DFT results

Task: estimate the optPBE-vdW result for Pt1 Se3 Ta2 Te3 (space group Cm) (remark: doubtful: it includes the strain energy of another functional's geometry).
Answer: formation energy per atom -0.5 eV atom⁻¹

Q: What does HISS give for a neutral Ba vacancy defect (Vac$_{Ba}$) (next to 11 Ba and 1 La) in intermetallic Ba$_{8}$La (space group I4/mmm) (27-atom cell)?
A: The near-Fermi-level density of states (DOS, window half-width ≈ 0.4 eV) is 1.534 states/eV per atom.

Task: estimate the PET-OMat-S (machine-learned potential) result for In4 O9 P1 Zn4 (space group Cm) (close pair).
Answer: pair binding energy (negative = bound) -0.749 eV

Q: What does DFT (PBEsol) give for the (010) surface of InGaPAs (space group Pmm2) (6.1 Å film)?
A: The work function Φ is 4.9 eV.